First-principles data

1. orthorhombic CsH₂Te in Cmcm, #63: r²SCAN+rVV10 states at Fermi level with spin-orbit coupling 0.09 per eV per atom
2. monoclinic Rh₄Ge₃P in Pm, #6: r²SCAN colour CIELAB (L*) 76, colour CIELAB (a*) -1, colour CIELAB (b*) 1, colour CIELAB (C*) 2
3. CaAuSi in P-6m2: r²SCAN wavelength (dip in reflectance) 570 nm, reflectance (dip in reflectance) 47 %
4. monoclinic SrPt₂InSn in P2₁/m, #11: r²SCAN nearest neighbours (Pt–In) 2.68 Å, nearest neighbours (Pt–Sn) 2.68 Å, nearest neighbours (Sr–Pt) 3.08 Å
5. Cu4GaP10 in R3m: r²SCAN colour CIELAB (L*) 69, colour CIELAB (a*) 1, colour CIELAB (b*) -1, colour CIELAB (C*) 1
6. rhombohedral ordered Ba₀.₅Ca₀.₅F in R-3m, #166: r²SCAN shear modulus 18.7 GPa, Young's modulus 48.7 GPa, Poisson ratio 0.30, density 3.40 g/cm³, hydrostatic bulk modulus 40.5 GPa, universal anisotropy index 0.92
7. rhombohedral RbSmSe₂ in R-3m, #166: r²SCAN+rVV10 elastic constant (C11) 77.8 GPa, elastic constant (C12) 21.1 GPa, elastic constant (C13) 24.2 GPa, elastic constant (C33) 66.9 GPa, elastic constant (C44) 26.5 GPa, elastic constant (C14) 10.7 GPa
8. tetragonal Au₂AgIn in I4/mmm, #139: r²SCAN mean Bader charge (Au) -0.48 e, mean Bader charge (Ag) 0.15 e, mean Bader charge (In) 0.82 e